Simulation summary

Calculations on N4TaTi4(001) surface (I4/m, No. 87) with the study of adsorption in BEEF-vdW (on RPBE's structures) yield a BEEF-vdW error estimate for E_ads(O) of 0.38 eV.
With the study of adsorption in BEEF-vdW (on RPBE's structures), we obtain for HfN5Sc4(010) surface (Immm, No. 71) a BEEF-vdW error estimate for E_ads(O) of 0.47 eV.